{"formula": "B-Ta2O5", "sg": "C2/c", "xc": "DD-RSH-CAM", "calculated widest gap near the Fermi level [eV]": 5.368, "calculated gap between filled and empty levels [eV]": 5.368, "experiment": "Ta2O5 (phase not stated): band gap 3.9 eV"}
{"formula": "SrNiTeO6", "sg": "#149", "case": "neutral O monovacancy, cell size N_atoms = 27", "xc": "DD-r2SCANH", "calculated widest gap near the Fermi level [eV]": 3.193, "calculated gap between filled and empty levels [eV]": 3.193, "net spin moment of the cell [μB]": 2, "largest spin moment on one atom [μB]": 0.968}